DFT results

neutral S atom interacting with a second neutral S atom in vacuum, collision treated classically, repulsive wall only, lowest state found, as a function of relative translational energy by scalar-relativistic PBE0 (remark: not checked against measurements) => momentum transfer cross-section σ_mt at a collision energy of 100 eV 3.17 Å², momentum transfer cross-section σ_mt at a collision energy of 300 eV 1.76 Å², momentum transfer cross-section σ_mt at a collision energy of 1000 eV 0.773 Å², momentum transfer cross-section σ_mt at a collision energy of 3000 eV 0.327 Å²
cyclo[C(CHC)CCCHCH] adsorbed on Ir(111) by RPBE//rev-vdW-DF2 (remark: the same calculation in rev-vdW-DF2 missed its lab check) => E_form using CH4 gas and H2 gas as references 10.19 eV
loss of one H atom from adsorbed NHNH to the Ru(10-11) surface, leaving NHN* and H* by rev-vdW-DF2 => length of the breaking N-H bond in the transition state 1.49 Å, absolute value of the transition-state imaginary frequency, frozen slab 1131 cm⁻¹, transition-state net Bader charge of the adsorbate -0.73 e, zero-point energy correction to the forward activation energy -0.19 eV
Σ25 (430)[001] symmetric tilt grain boundary in rock-salt MgO by GGA-PBEsol (remark: not checked against measurements; the work of separation may be too high; may not be converged; may depend on the cell's size) => work of separation 1.60 J m-2
dissociative electron attachment to gas-phase TaFCl yielding TaCl⁻ + F by ωB97M-V//ωB97X-D3(BJ) (remark: not checked against measurements; includes a large, rough spin-orbit shift; a ground state's spin is unsure) => thermodynamic threshold (T = 0 K) 5.32 eV
V_O–2H complex near the interface of a-Al2O3 on a-InGa3Zn2O8, 0.8 Å into the a-InGa3Zn2O8 from interface 2 by r²SCAN (remark: one site in one model; a lower structure may be missing; the passivant doesn't stay bonded at the defect; not checked against measurements) => E_bind (>0 if bound) with respect to 2 separate H_i at 5.5 Å inside a-InGa3Zn2O8, E_F at the a-InGa3Zn2O8 valence-band maximum -0.36 eV, binding energy relative to 2 separated H interstitials 5.5 Å deep in amorphous InGa3Zn2O8 (positive for binding), with the Fermi level at the a-InGa3Zn2O8 midgap -0.36 eV, BE (positive if bound) vs. 2 separate interstitial H 5.5 Å into a-InGa3Zn2O8, E_F set at the a-InGa3Zn2O8 CBM -0.36 eV
gas-phase reaction Bi(OMe)3 → Bi(OMe)2 + OMe by a collision-limit estimate on CCSD(T)//PBE0-D3(BJ) (remark: not checked against measurements) => upper-limit estimate of log10(k_∞ / s⁻¹) at T = 200 °C -11.3, upper-limit estimate of log10(k_∞ / s⁻¹) at T = 300 °C -6.0, upper-limit estimate of log10(k_∞ / s⁻¹) at T = 400 °C -2.3
Ru2Al3 [I4/mmm], off-center Cl on Ru's site by RPBE (remark: not checked against measurements) => E_f − E_f,min for Cl sites, Ru-rich limit bounded by zero native defect formation energy 2.95 eV, E_f − E_f,min for Cl sites, Al-rich limit bounded by zero native defect formation energy 0.00 eV, formation energy above that of the most favorable Cl site, for chemical potentials at the middle of their allowed range 1.22 eV
gaseous AsH2(NCO)⁻, doublet, anion of: (isocyanato)arsine by ωB97X-D3(BJ) => ZPE correction 0.703 eV, smallest harmonic wavenumber 52 cm⁻¹, largest harmonic wavenumber 2241 cm⁻¹
zinc-blende GaAs [F-43m], N on As's site next to a vacancy of As, charge 0, spin 1/2, about C1 symmetry, nucleus: Ga with 1 N at 2.04 Å and 3 As at 2.49 to 2.50 Å, 3.41 Å from the atom with the most spin by PBEsol on HSE06 geometries (remark: this charge is never the stable one) => atomic spin population (Voronoi partitioning) 0.017 electrons
amorphous In-Ga-Zn oxide (In:Ga:Zn = 3:1:1), In atom (with a share of the trapped electrons; neighbours O at 2.15, 2.19, 2.27 and 2.31 Å; nearest metal In at 2.78 Å; 1.77 Å from the defect) at an O vacancy holding one H (charge -1; as H on metal; the missing O was bonded to 3 In; nearest metals In at 1.8 Å, In at 2.0 Å, In at 2.5 Å, Zn at 2.6 Å and In at 3.6 Å) by r²SCAN (remark: a learned potential made the glass; metals trap two of the electrons, and in HSE06 such forms are almost never as stable as charge +1) => number of s electrons gained within the atom's sphere on introducing the defect 0.12
polar o-phase (Pca21) ZrO2 (111) film with 2 layers of metal ions and vacuum on both sides, polar axis [001], substitutions of 2 F for one O, 4 per side per 46 Å², surfaces named by the polarization before relaxation by LDA on r²SCAN+rVV10 geometries (remark: not checked against measurements) => total energy of the corresponding bulk phase relative to the bulk m-phase (P21/c) 40.1 meV per cation
hexagonal PbNb3S6 [P63/mcm, no. 193], cell and coordinates from the r²SCAN meta-GGA by GGA-PBEsol => ρ₀λ product along a (constant mean free path approximation) 26.3 ×10⁻¹⁶ Ω m², ρλ along the c axis at constant λ 496 ×10⁻¹⁶ Ω m², ρ·λ (constant-MFP model, with ρ taken as 3/Tr σ) 38.5 ×10⁻¹⁶ Ω m²
Mg/Ti co-doped rocksalt Al0.67Sc0.33N with 2.08% Mg and 2.08% Ti on the cation sites, relaxed lattice parameters and positions (zero stress), one Al30Sc16TiMgN48 SQS, no configurational averaging by DFT-LDA (remark: not checked against measurements) => cell length a 4.185 Å
H-covered Si(001)-2×1, with one Ga atom as the first atom's partner in its dimer, reaction H* + H* → H2(g) (recombinative desorption) at neighbouring atoms of two dimers in one row (Si-H and Si-H), no H on Ga, 2.36 nm² cell by transition-state theory on HSE06-D3(BJ)//r²SCAN+rVV10 (remark: r2SCAN+rVV10 missed its lab check on barriers) => common logarithm of the reaction rate constant over the barrier (s⁻¹) at T = 400 °C -2.5, common logarithm of the reaction rate constant over the barrier (s⁻¹) at T = 600 °C 1.4, common logarithm of the reaction rate constant over the barrier (s⁻¹) at T = 800 °C 3.8, common logarithm of the reaction rate constant over the barrier (s⁻¹) at T = 1000 °C 5.5
interstitial C near the interface of SiO2 with the polar 4H-SiC faces, (0001) and (000-1), 0.6 Å into the amorphous SiO2 from interface 2, the C face, (000-1), of 4H-SiC against SiO2, bonded to 1 C + 2 O at charge +2, bonded to 1 C + 1 H + 1 O + 1 Si at charge -2 by r²SCAN (remark: one site in one model; one charge is only metastable; includes a wider rearrangement of the stack; the same calculation in HSE06 missed its lab check) => E_t − E_v (+1/0), 4H-SiC -0.02 eV, E_t − E_v (0/-1), 4H-SiC 3.07 eV